[r2SCAN and r2SCAN+rVV10] monoclinic Sr6TeSe5 [#12]: ion-clamped dielectric constant = 4.85, phonon contribution to the static permittivity = 5.56, refractive index = 2.20, birefringence Δn = 0.001, normal-incidence reflectance below the band gap = 0.141, optical polarizability = 50.7 Å³ per formula unit
[r2SCAN meta-GGA] brookite TiO2 [Pbca]: ion-clamped dielectric constant = 6.37, phonon contribution to the static permittivity = 55.4, refractive index = 2.52, birefringence Δn = 0.118, normal-incidence reflectance below the band gap = 0.187, optical polarizability = 4.93 Å³ per formula unit; vs experiment: refractive index = 2.7 (brookite), size of the birefringence = 0.117 (brookite, single crystal, at 589 nm, natural mineral, gamma minus alpha); TiO2 (rutile, P42/mnm): electronic permittivity = 7
[r2SCAN meta-GGA] orthorhombic Sr2MgS3 [#62]: ion-clamped dielectric constant = 4.38, phonon contribution to the static permittivity = 6.80, refractive index = 2.09, birefringence Δn = 0.023, normal-incidence reflectance below the band gap = 0.125, optical polarizability = 18.7 Å³ per formula unit
[r2SCAN meta-GGA] 15R-ZnS [R3m]: ion-clamped dielectric constant = 5.40, phonon contribution to the static permittivity = 3.04, refractive index = 2.32, birefringence Δn = 0.019, normal-incidence reflectance below the band gap = 0.159, optical polarizability = 5.56 Å³ per formula unit; vs experiment: ZnS (phase not stated): electronic permittivity = 5.13 (single crystal, square of refractive index extrapolated to long wavelength, prism refraction), refractive index = 2.356 (298 K); ZnS (wurtzite, P63mc): size of the birefringence = 0.004 (single crystal, at 1400 nm)